Computed values

DFT (r2SCAN) predicts that orthorhombic Ho2Co3Ga5 [Ibam] has an atomic volume of 16 Å^3/atom.

HSE06+D3 gives rhombohedral GST124 (GeSb2Te4) [R3m] an atomic volume of 30 Å^3/atom.

DFT (r2SCAN) predicts that orthorhombic perovskite neodymium scandate(121) (remark: 4f levels left out) has an ionization potential (IP) of 6.2 eV.

G₀W₀@r2SCAN predicts that macedonite (PTO) has a G₀W₀ conduction-band complexity factor of 3.7, a G₀W₀ conduction-band effective mass in the light-mass direction of 0.74 m_0, a G0W0 electron effective mass along the heaviest direction of 22.49 m_0, an assured Nv*K* for electrons from one-shot GW of 3.7 and an assured electron density-of-states effective mass (G0W0) of 2.59 m_0.

Boltzmann equation in r2SCAN+U gives Sr2CuTeO6 [I4/m] a relative contribution of phonon coherences to the lattice thermal conductivity at 300 K (BTE, r2SCAN+U) of 13.00 % and a r2SCAN+U average phonon linewidth-to-frequency ratio at 300 K of 4.0 %.

DFT (r2SCAN) gives InGeCl3 [R3c] a magnetization M of 0.0 μB per atom.

HSE06, on the structure from r2SCAN+rVV10 gives rhombohedral Gd3InO6 [R-3] a high-frequency dielectric constant of 3.76.

DFT (r2SCAN) predicts that hexagonal MgZr6Sn [P-6m2] has a formation energy per atom of -0.2 eV atom⁻¹.